Computed values

1. monoclinic HfO2, silver at an interstitial site, charge 0, spin 1/2, about C1 symmetry, nucleus: Hf with 7 O at 2.06 to 2.27 Å and 1 Ag at 2.75 Å, 2.75 Å from the atom with the most spin: PBEsol on HSE06 geometries (remark: this charge is never the stable one) net spin within the atom's Voronoi cell 0.109 electrons
2. 4H-SiC, arsenic-magnesium pair (As_{Si}–Mg_{Si}), 4H polytype, charge 0, spin 1/2, on the quasi-cubic site of Si and the quasi-cubic site of Si, about C1 symmetry, nucleus: Si with 4 C at 1.85 to 1.89 Å, 1.85 Å from the atom with the most spin, the higher in isotropic coupling's size of 2 such: PBEsol on HSE06 geometries net spin within the atom's Voronoi cell 0.005 electrons
3. ordered Hf0.5Zr0.5O2 (space group Pc), hafnium-site silver, polar orthorhombic phase, Hf and Zr in alternate (001) planes, charge 0, spin 1/2, about C1 symmetry, nucleus: Ag with 5 O at 1.99 to 2.53 Å, part of the defect, 2.53 Å from the atom with the most spin: DD-PBE0 on HSE06 geometries net spin within the atom's Voronoi cell 0.045 electrons
4. Si, gold-antimony pair (Au_{Si}–Sb_{Si}), charge 0, spin 1, about C3v symmetry, nucleus: Au with 3 Si at 2.39 to 2.40 Å and 1 Sb at 2.62 Å, part of the defect and with the most spin: PBEsol on HSE06 geometries (remark: the ground state is unsure) net spin within the atom's Voronoi cell 0.307 electrons
5. beta-Ga2O3 (space group C2/m), Be on Ga's site next to In on Ga's site, charge +1, spin 1, on the Ga site with 4 O at a mean 1.84 Å and the Ga site with 6 O at a mean 2.00 Å, about C1 symmetry, nucleus: Ga with 6 O at 1.91 to 2.11 Å, 4.19 Å from the atom with the most spin: PBEsol on HSE06 geometries net spin within the atom's Voronoi cell -0.004 electrons
6. β-Si3N4 (space group P63/m), Hf on Si's site next to O on N's site, charge 0, spin 1/2, on the N site with 3 Si at a mean 1.73 Å, about Cs symmetry, nucleus: Si with 1 O at 1.70 Å and 3 N at 1.70 to 1.75 Å, 2.96 Å from the atom with the most spin: PBEsol on HSE06 geometries (remark: this charge is never the stable one) net spin within the atom's Voronoi cell 0.021 electrons
7. α-Al2O3, zirconium-hydrogen pair (Zr_{Al}–H_{i}), charge -2, spin 1, about C3 symmetry, nucleus: Zr with 1 H at 1.78 Å and 6 O at 2.15 to 2.26 Å, part of the defect and with the most spin: HSE06 net spin within the atom's Voronoi cell 1.209 electrons, s-orbital spin population in the atom's PAW sphere 0.088 electrons, atomic p spin population ρp (PAW sphere) -0.002 electrons, integrated d spin density inside the atomic PAW sphere 0.945 electrons, atomic f spin population ρf (PAW sphere) 0.001 electrons
8. GaP, gallium-site manganese, charge 0, spin 2, about C3v symmetry, nucleus: Ga with 4 P at 2.33 to 2.36 Å, 3.9 Å from the atom with the most spin, mean of 6 alike: DD-PBE0 on HSE06 geometries net spin within the atom's Voronoi cell 0.015 electrons